First-principles data

[DFT-PBEsol] amorphous SiO2 with 4.1 OH/nm², band of the O-H stretch of hydrogen-bonded OH bonded to Hf and Si (one mode per cell) at the reacting site before the step O-H* + O-HfBr3* → (O)2HfBr2* + HBr (earlier: HfBr4 binds at O-H and loses Br as HBr), cell area 1.5 nm² (remark: such values missed their lab check in r2SCAN+rVV10; one small patch, and a learned potential made the glass): harmonic wavenumber = 3283 cm-1